## Cu3TaNbO8 (space group P1)
AM05 results
remark: not the ground state; doubtful: it includes the strain energy of another functional's geometry
mixing enthalpy with respect to P-1 Cu3Nb2O8 and P-1 Cu3Ta2O8: 0.395 meV per atom